{"formula": "(010)-oriented In4AsSb3 surface", "sg": "C2/m, no. 12", "case": "thickness t = 8.3 Å", "xc": "LDA", "remark": "doubtful: it includes the strain energy of another functional's geometry", "surface energy [J/m2]": 0.6}
{"formula": "Sc2HfZr4Ti", "sg": "P4/mmm, no. 123", "case": "neutral interstitial He (He_i), 32-site supercell", "xc": "r2SCAN", "largest shift of a host atom [Å]": 0.250}